Simulation summary

According to r2SCAN meta-GGA, an O atom (bonded to 4 In; 2.64 Å from the defect) at interstitial H (charge -1; as H on metal; nearest metals In at 1.8 Å, In at 1.9 Å, In at 3.0 Å, In at 3.1 Å and In at 3.1 Å) in amorphous In-Ga mixed oxide with a molar In-to-Ga ratio of 3:1 (remark: not checked against measurements; a learned potential made the glass; usually not the lowest form at this charge; without the cell's charged background, about 0.2 eV higher per unit of positive charge; with the core hole its sign may differ) has an O 1s binding energy shift in the initial-state approximation, relative to the O mean in the pristine film of 0.04 eV and a change in the atom's initial-state O 1s binding energy on introducing the defect of -0.21 eV.
According to r2SCAN meta-GGA, an O atom (bonded to 3 Ga and 1 Zn; 2.52 Å from the defect) at an O vacancy (charge +2; the missing O was bonded to 2 Ga and 1 Zn; nearest metals Zn at 1.8 Å, Ga at 2.0 Å, Ga at 2.4 Å, Ga at 3.0 Å and Zn at 3.2 Å) in amorphous Ga-Zn mixed oxide with a molar Ga-to-Zn ratio of 1:1 (remark: not checked against measurements; a learned potential made the glass; without the cell's charged background, about 0.2 eV higher per unit of positive charge; with the core hole its sign may differ) has an O 1s binding energy shift in the initial-state approximation, relative to the O mean in the pristine film of 0.02 eV and a change in the atom's initial-state O 1s binding energy on introducing the defect of 0.17 eV.
According to r2SCAN meta-GGA, an O atom (bonded to 3 Ga; 2.88 Å from the defect) at interstitial H (charge +1; as a hydroxyl; nearest metals Ga at 2.3 Å, Ga at 2.4 Å, Ga at 2.7 Å, Ga at 2.7 Å and Ga at 3.0 Å) in amorphous Ga2O3 (remark: not checked against measurements; a learned potential made the glass; without the cell's charged background, about 0.2 eV higher per unit of positive charge; with the core hole its sign may differ) has an O 1s binding energy shift in the initial-state approximation, relative to the O mean in the pristine film of 0.01 eV and a change in the atom's initial-state O 1s binding energy on introducing the defect of 0.20 eV.
At the r2SCAN meta-GGA level, an O atom (bonded to 3 In and 1 Zn; 2.73 Å from the defect) at an O vacancy holding two H (charge 0; as two H on metals; the missing O was bonded to 1 In and 2 Ga; nearest metals Ga at 2.0 Å, In at 2.1 Å, Ga at 2.5 Å, In at 3.0 Å and Ga at 3.4 Å) in amorphous In-Ga-Zn-O (In:Ga:Zn = 2:3:1) (remark: not checked against measurements; a learned potential made the glass; with the core hole its sign may differ) shows an O 1s binding energy shift in the initial-state approximation, relative to the O mean in the pristine film of 0.19 eV and a change in the atom's initial-state O 1s binding energy on introducing the defect of 0.08 eV.
According to r2SCAN meta-GGA, an O atom (bonded to 3 Ga; 2.86 Å from the defect) at an O vacancy holding one H (charge +1; as H on metal; the missing O was bonded to 3 Ga; nearest metals Ga at 1.8 Å, Ga at 1.9 Å, Ga at 2.2 Å, Ga at 3.6 Å and Ga at 3.8 Å) in amorphous In-Ga mixed oxide with a molar In-to-Ga ratio of 1:5 (remark: not checked against measurements; a learned potential made the glass; without the cell's charged background, about 0.2 eV higher per unit of positive charge; with the core hole its sign may differ) has an O 1s binding energy shift in the initial-state approximation, relative to the O mean in the pristine film of 0.58 eV and a change in the atom's initial-state O 1s binding energy on introducing the defect of -0.10 eV.
At the r2SCAN meta-GGA level, an O atom (bonded to 1 In, 2 Ga and 1 Zn; 3.72 Å from the defect) at interstitial H (charge +1; as a hydroxyl; nearest metals Zn at 2.4 Å, Zn at 2.5 Å, Zn at 2.5 Å, In at 2.6 Å and In at 2.7 Å) in amorphous In-Ga-Zn oxide (In:Ga:Zn = 5:1:3) (remark: not checked against measurements; a learned potential made the glass; the structure isn't a minimum in HSE06; includes a lasting rearrangement of the glass; without the cell's charged background, about 0.2 eV higher per unit of positive charge; with the core hole its sign may differ) shows an O 1s binding energy shift in the initial-state approximation, relative to the O mean in the pristine film of -0.24 eV and a change in the atom's initial-state O 1s binding energy on introducing the defect of -0.08 eV.
According to r2SCAN meta-GGA, an O atom (bonded to 4 In; 3.31 Å from the defect) at an O vacancy holding two H (charge +2; as one H on metal and a hydroxyl; the missing O was bonded to 3 In; nearest metals In at 2.0 Å, In at 2.1 Å, In at 2.3 Å, Zn at 3.4 Å and In at 3.6 Å) in amorphous In-Zn mixed oxide with a molar In-to-Zn ratio of 5:1 (remark: not checked against measurements; a learned potential made the glass; without the cell's charged background, about 0.2 eV higher per unit of positive charge; with the core hole its sign may differ) has an O 1s binding energy shift in the initial-state approximation, relative to the O mean in the pristine film of 0.33 eV and a change in the atom's initial-state O 1s binding energy on introducing the defect of 0.07 eV.
According to r2SCAN meta-GGA, an O atom (neighbours Zn at 1.82 Å (which has 3 O), Zn at 1.98 Å (4 O), Zn at 2.03 Å (4 O), Zn at 2.03 Å (4 O); 3.03 Å from the defect) at an O vacancy (charge +2; the missing O was bonded to 5 Zn; nearest metals Zn at 2.3 Å, Zn at 2.3 Å, Zn at 2.4 Å, Zn at 2.6 Å and Zn at 2.7 Å) in amorphous Ga-Zn mixed oxide with a molar Ga-to-Zn ratio of 1:5 (remark: not checked against measurements; a learned potential made the glass; includes a lasting rearrangement of the glass; without the cell's charged background, about 0.2 eV higher per unit of positive charge; with the core hole its sign may differ) has an O 1s binding energy shift in the initial-state approximation, relative to the O mean in the pristine film of 0.75 eV and a change in the atom's initial-state O 1s binding energy on introducing the defect of 0.58 eV.
At the r2SCAN meta-GGA level, an O atom (bonded to 2 In and 1 Zn; 2.99 Å from the defect) at an O vacancy with one H 4.0 Å away (charge -1; as H on metal; the missing O was bonded to 2 In and 2 Zn; the metals nearest to the vacant site are Ga at 1.6 Å, In at 1.6 Å, Zn at 2.1 Å, Ga at 3.2 Å and Zn at 3.4 Å) in amorphous In-Ga-Zn-O (In:Ga:Zn = 3:1:1) (remark: not checked against measurements; a learned potential made the glass; it may ionize in a larger cell; metals trap two of the electrons, and in HSE06 such forms are almost never as stable as charge +1; without the cell's charged background, about 0.2 eV higher per unit of positive charge; with the core hole its sign may differ) shows an O 1s binding energy shift in the initial-state approximation, relative to the O mean in the pristine film of -0.55 eV and a change in the atom's initial-state O 1s binding energy on introducing the defect of -0.01 eV.
According to r2SCAN meta-GGA, an O atom (neighbours Ga at 1.83 Å (which has 4 O), Ga at 1.89 Å (3 O), Zn at 1.98 Å (4 O); 2.81 Å from the defect) at interstitial H (charge -1; as H on metal; nearest metals Ga at 1.6 Å, Zn at 2.9 Å, Zn at 3.1 Å, Ga at 3.2 Å and Zn at 3.4 Å) in amorphous Ga-Zn mixed oxide with a molar Ga-to-Zn ratio of 1:2 (remark: not checked against measurements; a learned potential made the glass; usually not the lowest form at this charge; without the cell's charged background, about 0.2 eV higher per unit of positive charge; with the core hole its sign may differ) has an O 1s binding energy shift in the initial-state approximation, relative to the O mean in the pristine film of -0.05 eV and a change in the atom's initial-state O 1s binding energy on introducing the defect of -0.49 eV.
At the r2SCAN meta-GGA level, an O atom (bonded to 4 Ga; 3.33 Å from the defect) at an O vacancy holding one H (charge -1; as H on metal; the missing O was bonded to 3 Ga; nearest metals Ga at 1.6 Å, Ga at 1.7 Å, Ga at 2.2 Å, Ga at 3.2 Å and Ga at 3.3 Å) in amorphous Ga-Zn mixed oxide with a molar Ga-to-Zn ratio of 5:1 (remark: not checked against measurements; a learned potential made the glass; metals trap two of the electrons; without the cell's charged background, about 0.2 eV higher per unit of positive charge; with the core hole its sign may differ) shows an O 1s binding energy shift in the initial-state approximation, relative to the O mean in the pristine film of -0.08 eV and a change in the atom's initial-state O 1s binding energy on introducing the defect of 0.06 eV.
According to r2SCAN meta-GGA, an O atom (bonded to 1 In, 1 Ga and 2 Zn; 3.74 Å from the defect) at an O vacancy (charge 0; the missing O was bonded to 1 In and 2 Zn; nearest metals Zn at 1.6 Å, In at 1.6 Å, Zn at 1.9 Å, Ga at 3.4 Å and Ga at 3.6 Å) in amorphous In-Ga-Zn oxide (In:Ga:Zn = 1:2:1) (remark: not checked against measurements; a learned potential made the glass; with the core hole its sign may differ) has an O 1s binding energy shift in the initial-state approximation, relative to the O mean in the pristine film of 0.28 eV and a change in the atom's initial-state O 1s binding energy on introducing the defect of 0.09 eV.
At the r2SCAN meta-GGA level, an O atom (bonded to 1 In and 2 Ga; 3.23 Å from the defect) at an O vacancy with one H 2.3 Å away (charge -1; as H on metal; the missing O was bonded to 1 In and 3 Ga; the metals nearest to the vacant site are Ga at 1.6 Å, Ga at 1.7 Å, Ga at 2.3 Å, In at 2.7 Å and Ga at 3.3 Å) in amorphous In-Ga mixed oxide with a molar In-to-Ga ratio of 1:2 (remark: not checked against measurements; a learned potential made the glass; metals trap two of the electrons, and in HSE06 such forms are almost never as stable as charge +1; without the cell's charged background, about 0.2 eV higher per unit of positive charge; with the core hole its sign may differ) shows an O 1s binding energy shift in the initial-state approximation, relative to the O mean in the pristine film of -0.20 eV and a change in the atom's initial-state O 1s binding energy on introducing the defect of -0.01 eV.
At the r2SCAN meta-GGA level, an O atom (bonded to 2 In and 1 Zn; 3.05 Å from the defect) at an O vacancy (charge +2; the missing O was bonded to 4 In; nearest metals In at 2.3 Å, In at 2.5 Å, In at 2.6 Å, Zn at 3.2 Å and In at 3.4 Å) in amorphous In-Ga-Zn oxide (In:Ga:Zn = 4:2:3) (remark: not checked against measurements; a learned potential made the glass; without the cell's charged background, about 0.2 eV higher per unit of positive charge; with the core hole its sign may differ) shows an O 1s binding energy shift in the initial-state approximation, relative to the O mean in the pristine film of -0.50 eV and a change in the atom's initial-state O 1s binding energy on introducing the defect of 0.12 eV.
At the r2SCAN meta-GGA level, an O atom (bonded to 3 In; 2.77 Å from the defect) at an O vacancy (charge +2; the missing O was bonded to 2 In and 1 Zn; nearest metals In at 2.4 Å, Zn at 2.6 Å, In at 2.8 Å, In at 3.0 Å and In at 3.1 Å) in amorphous In-Zn mixed oxide with a molar In-to-Zn ratio of 2:1 (remark: not checked against measurements; a learned potential made the glass; without the cell's charged background, about 0.2 eV higher per unit of positive charge; with the core hole its sign may differ) shows an O 1s binding energy shift in the initial-state approximation, relative to the O mean in the pristine film of 0.09 eV and a change in the atom's initial-state O 1s binding energy on introducing the defect of 0.41 eV.
According to r2SCAN meta-GGA, an O atom (bonded to 4 Zn; 3.32 Å from the defect) at an O vacancy with one H 2.6 Å away (charge +1; as H on metal; the missing O was bonded to 1 In and 3 Zn; the metals nearest to the vacant site are Zn at 2.4 Å, Zn at 2.6 Å, Zn at 2.7 Å, In at 2.9 Å and Zn at 3.1 Å) in amorphous In-Zn mixed oxide with a molar In-to-Zn ratio of 1:5 (remark: not checked against measurements; a learned potential made the glass; includes a lasting rearrangement of the glass; without the cell's charged background, about 0.2 eV higher per unit of positive charge; with the core hole its sign may differ) has an O 1s binding energy shift in the initial-state approximation, relative to the O mean in the pristine film of 0.11 eV and a change in the atom's initial-state O 1s binding energy on introducing the defect of 0.28 eV.